HSE06 gives Ga3AlSb2As2 [Pm] (remark: doubtful: it includes the strain energy of another functional's geometry) a formation energy referenced to the Pm phases of Ga3AlAs4 and Ga3AlSb4 of 24.09 meV per atom.